five-coordinate site of α-AlF3(01-12), ligand transfer F* + NbCl5 → Cl* + NbFCl4, which hands Cl to a top Al atom (originally bonded to 5 F), 1.92 nm^2 surface supercell | HSE06-D3(BJ)//r²SCAN+rVV10 (remark: not checked against measurements; the ligand ends on another atom) | reaction energy at infinite separation of both reactants and products 0.11 eV
step Al(N,N'-dimethylacetamidinate)(CH3)* → Al(CH3)* + N,N'-dimethylacetamidinate* on Al-terminated NiAl(100), Me-amd: N,N'-dimethylacetamidinate | RPBE//rev-vdW-DF2 (remark: this method puts whole depositions too far uphill) | reaction energy relative to isolated adsorbed species, without coadsorbate interactions -0.46 eV
transfer of one hydrogen atom from AlH(CH3)2* to the surface, leaving Al(CH3)2*, on Al/Ir-terminated IrAl(110) with Ir preadsorbed at an areal density of 15.6 nm⁻², cell cross-section 1.02 nm^2 | rev-vdW-DF2 (remark: this method puts whole depositions too far uphill; a bond is so stretched that an adsorbate may be little more than its pieces; a pose with a barely broken bond is lower; an adsorbed state may be short-lived; it may split as it lands) | reaction energy relative to isolated adsorbed species, without coadsorbate interactions -0.12 eV
the reaction NH2* → NH* + H* on Ru(10-15) precovered with 8.9 NH per nm², 1.35 nm² cell | optB88-vdW//rev-vdW-DF2 (remark: not checked against measurements; the layer rearranges into a higher form than its reference, and a lower one may exist) | reaction energy relative to isolated adsorbed species, without coadsorbate interactions 0.46 eV
surface reaction Ni(tmeda)(CH3)Cl(a) + H(a) → Ni(tmeda)Cl(a) + CH4(a) on a Ni(111) slab, tmeda: tetramethylethylenediamine | RPBE//rev-vdW-DF2 (remark: this method puts whole depositions too far uphill) | reaction energy relative to isolated adsorbed species, without coadsorbate interactions -1.37 eV
reaction Al(hfac)(CH3)2* → Al(hfac)(CH3)* + CH3* on Rh(100), hfac: hexafluoroacetylacetonate | rev-vdW-DF2 (remark: this method puts whole depositions too far uphill) | reaction energy relative to isolated adsorbed species, without coadsorbate interactions -0.66 eV
elementary step Al(C2H5)Br2* → Al(C2H5)Br* + Br* on D0₂₃-type ZrAl3(110) with Al termination | optB88-vdW//rev-vdW-DF2 (remark: this method puts whole depositions too far uphill) | reaction energy relative to isolated adsorbed species, without coadsorbate interactions -0.06 eV
reaction Al(iPr-amd)Cl* → AlCl* + iPr-amd* on Al/Cu-terminated θ-CuAl2(101), iPr-amd: N,N'-diisopropylacetamidinate | rev-vdW-DF2 (remark: this method puts whole depositions too far uphill) | reaction energy relative to isolated adsorbed species, without coadsorbate interactions 0.42 eV
amorphous Si40C44H60 (SiC:H, [H] = 42 at.%), reaction Si-C + CH3OH → Si-OCH3 + H-C of one molecule with one Si-C bond, attack at Si in 4-fold C coordination, breaking a typical 1.89 Å bond to C, which has 2 H and 2 Si nearest neighbors and bond angles of 105°, 107° and 115° with that bond | rev-vdW-DF2 on r²SCAN+rVV10 geometries (remark: the same calculation in r2SCAN+rVV10 missed its lab check on reaction energies; the glass is a bond-switching model; other bonds change too) | product-state energy with the free molecule plus empty glass as the zero of energy (negative = more stable) 1.35 eV
a-Si3N4 (NH2 areal density = 4.3 nm⁻², NH areal density = 4.3 nm⁻²), etch step (*N)2SiF2 + HF(g) + HF(g) → (*N)SiF3 + *NH + HF(g) (HF breaking the Si-N back bond, with a second HF as the proton's relay; once the site has reacted with 1 HF), Si site with initial bond lengths Si-F 1.59, 1.61 Å and Si-N 1.73, 1.75 Å, breaking the 1.73 Å bond, 1.16 nm² cell | rev-vdW-DF2//r²SCAN+rVV10 (remark: not checked against measurements; one patch of a glass that a learned potential made; one site of one small amorphous model; the surface is metastable, as it has a lower form) | reaction energy E_rxn (separated reactants to separated products, best of the sites sampled) -1.25 eV
adsorbate-free Pt(111), reaction GeH4 → GeH3* + H* (dissociative adsorption), periodic surface cell, 1.07 nm² | r²SCAN+rVV10 (remark: not checked against measurements; its electronic state is in doubt; other bonds change too) | energy of reaction, from isolated reactants to product -2.83 eV
amorphous SiO2 surface with 4.1 OH groups per square nanometer, reaction O-H* + O-PO(OMe)2* → (O)2PO(OMe)* + MeOH (later ligand exchange; following O-H* + PO(OMe)3 → O-PO(OMe)2* + MeOH; the grafted P is bonded to one O of the surface), slab area 1.45 nm² per cell | r²SCAN+rVV10 (remark: not checked against measurements; one patch of a glass that a learned potential made) | reaction energy to the separated products 0.86 eV | reaction energy, separated-product limit, at the best site found 0.71 eV | reaction energy to the adsorbed products, before desorption 0.48 eV | ΔE_des (gaseous product) 0.38 eV